wurtzite AlN doped with 8.33% Y on the cation sites, (0001) film at -2% biaxial strain, one quasi-random Al44Y4N48 cell, uniform polarization reversal through the layered hexagonal structure
functional: r2SCAN
half the switched polarization along c: 136.8 μC/cm2

w-ZnO with 8.33% Y and 4.17% compensating vacancies on the cation sublattice, stress-free, one quasi-random Zn42Y4O48 cell, uniform polarization reversal through the layered hexagonal structure
functional: PBEsol
half the switched polarization along c: 85.5 μC/cm2